First-principles data

compound & space group & case & method & remark & result \\
\hline
Na4Ti3Cr2O12 (sodium titanium chromium oxide) & P1, No. 1 & - & PBE+U & - & lattice parameter a 5.327 angstrom; cell length b 5.346 angstrom; unit cell dimension c 9.619 angstrom \\
MgSiAs2 & Pna21, No. 33 & lattice fixed to that of MgSiP2 & DFT-PBEsol & without LO-TO splitting & highest phonon wavenumber at q = 0 (without LO–TO splitting) 454 1/cm \\
Cd3SnSe2Te2 & Pmmm, No. 47 & - & DFT-PBEsol & - & calculated VBM–CBM gap 0.0 eV \\
KMnMo2O8 (potassium manganese molybdenum oxide) & C2/m, No. 12 & - & DFT-r2SCAN & - & maximum local spin moment 3.690 Bohr magnetons \\
CoPdB & Fmmm & on the lattice of CoNiB & DFT-PBEsol & - & net magnetization 0.1 μB per atom \\
CsHg4As3 (cesium mercury arsenide) & P4/mmm, No. 123 & lattice fixed to that of CsCd4As3 & DFT-PBEsol & - & density of electronic states g(E) within roughly 0.2 eV on either side of the Fermi level 0.177 states/eV per atom \\
Pb6PAs3 & R-3m & +1.5% biaxial strain in the (0001) plane & DFT-PBEsol & - & strain-induced change in total energy 1.578 meV per atom; half-trace of the in-plane stress tensor (compression negative) 0.592 GPa \\
NaPF6 & Fm-3m, No. 225 & - & DFT-PBEsol & - & VRH shear modulus G 9.25 GPa; VRH-averaged elastic modulus E 24.38 GPa; C11 54.16 GPa; C12 6.25 GPa; C44 4.27 GPa \\
Li4AgBr5 (lithium silver bromide) & I4/mmm, No. 139 & P = 2 GPa & optB88-vdW & - & hole conductivity effective mass (directional harmonic mean) 0.492 m0 \\
CdAl2SnO6 (cadmium aluminum tin oxide) & P-6m2, No. 187 & P = 9 GPa & DFT-HSE06 & - & calculated VBM–CBM gap 0.0 eV \\
intermetallic MnPtNi2 & Pmmm, No. 47 & -1% [001] uniaxial strain & DFT-PBE & - & lattice parameter a 2.697 angstrom; cell length b 3.656 angstrom; unit cell dimension c 5.199 angstrom; crystallographic density Dx 11.90 g/cc; avg. NN distance rNN 2.581 angstrom; shortest Mn–neighbor distance in the first coordination shell 2.599 angstrom \\
PbSnI4 (lead tin iodide) & R-3m, No. 166 & - & DFT-HSE06 & - & calculated VBM–CBM gap 2.5 eV \\